Calculated properties

formula; symmetry; system; method; ideal strength in tension [GPa]; critical strain at the ideal tensile strength [%]
orthorhombic thorium telluride Th3Te; Pbcm, no. 57; along: 1 0 0; r2SCAN; 2.0; 8